Computed values

Task: estimate the r2SCAN result for the (110) face of chalcopyrite CuGaS2 (t_film = 5.6 Å).
Answer: electron affinity (EA) 4.44 eV

Task: estimate the PBEsol result for the neutral V_S defect in a sheet of GeS (periodic cell with 32 atoms) (remark: doubtful).
Answer: electron affinity (EA) 3.86 eV